According to PW91, the (010) surface plane of monoclinic TiPdSi2 (titanium palladium silicide) (space group P21/m) (t_film = 3.5 Å) has a work function φ of 4.40 eV.
According to rev-vdW-DF2, a sheet of monoclinic Zr2WTiSe8 (zirconium tungsten titanium selenide) (space group C2/m) (thickness 1 layer) has a cleavage energy of 0.40 J m-2.
According to PBE+D3, monoclinic CdSnSi2O7 (space group C2) has an electron band mass of 0.37 m_0.
According to LDA, a sheet of 1T-TiSe2 (space group P-3m1) (1 layer) (remark: doubtful: it includes the strain energy of another functional's geometry) has an E_form of -1.08 eV atom⁻¹.